Formula & System & Method & Remark & Result \\
\hline
diamond (carbon) & substitutional cobalt impurity (CoC), charge -1, spin 1, about C3v symmetry, nucleus: C with 3 C at 1.51 to 1.52 Å and 1 Co at 1.76 Å, 1.76 Å from the atom with the most spin & r2SCAN on HSE06 geometries & - & net spin on the atom (in its Voronoi cell) -0.036 electrons \\
F⁻-induced Ge-Si bond rupture with NH$_{4}$⁺ present in the GeH(SiH$_{3}$)(OH)-SiH$_{3}$ cluster model of SiGe in aqueous media & 3 further explicit waters, etchant at 1 mol/L, its parts already together, direct path with no adduct & PBE0-D3(BJ)/SMD//B3LYP-D4 & this method missed its lab check; rough, as its top isn't a saddle; ωB97M-V's barriers for Ge and SiGe are far above those from measured etch rates & Gibbs energy barrier at 25 °C (largest rise from the reactants or any minimum reached first) 136.2 kJ/mol; log10 of the Eyring rate per bond in s⁻¹ (25 °C, 1 mol/L of preassociated etchant) -11.1 \\
isolated Cl adatom on the bare GaAs(110) surface & - & transition-state theory on HSE06//r2SCAN+rVV10 with r2SCAN+rVV10's prefactor & the same calculation in r2SCAN+rVV10 missed its lab check on barriers; the program warned about an electronic state & rate per path of hopping in the second easiest direction (25 °C) 0.00092 s⁻¹; rate per path of hopping in the second easiest direction (100 °C) 1.4 s⁻¹; rate per path of hopping in the second easiest direction (250 °C) 5700 s⁻¹; rate per path of hopping in the second easiest direction (400 °C) 580000 s⁻¹ \\
amorphous oxide of In and Ga in the atomic ratio 3:1 & O atom (bonded to 2 In and 2 Ga; 3.92 Å from the defect) at an O vacancy holding two H (charge +2; as one H on metal and a hydroxyl; the missing O was bonded to 3 In and 1 Ga; nearest metals Ga at 2.0 Å, In at 2.1 Å, In at 2.2 Å, In at 2.4 Å and In at 3.6 Å) & r2SCAN & not checked against measurements; a learned potential made the glass; without the cell's charged background, about 0.2 eV higher per unit of positive charge; with the core hole its sign may differ & initial-state O 1s binding-energy shift (relative to its element's mean in the defect-free film) -0.25 eV; initial-state O 1s binding-energy shift (relative to the same atom without the defect) 0.13 eV \\